DFT results

LAK on r²SCAN geometries predicts that an O atom (bonded to 1 In and 3 Zn; 3.54 Å from the defect) at interstitial H (charge -1; as a hydroxyl; nearest metals Zn at 2.3 Å, In at 2.4 Å, Zn at 2.4 Å, Zn at 2.5 Å and Zn at 2.8 Å) in InGaZnO₄ in the amorphous phase (remark: such values missed their lab check; a learned potential made the glass; it may ionize in a larger cell; metals trap two of the electrons, and in HSE06 such forms are almost never as stable as charge +1; includes a lasting rearrangement of the glass) has a NQCC C_Q for ¹⁷O of -2.58 MHz.